- α-cristobalite SiO2(101) with 4.9 single silanols per nm², band of the C-C stretch of CH bonded to two C and Ru (the lower in wavenumber of 2 such; one mode per cell) at the reacting site before the step O-Ru(C5H5)* + HCOOH → O-Ru(O2CH)* + CpH (earlier: RuCp2 binds at O-H and loses Cp as CpH), 1.6 nm² cell: DFT-PBEsol (remark: not checked against measurements; rough, from few k-points) infrared intensity (per cell, summed over both in-plane directions) 1.6 km/mol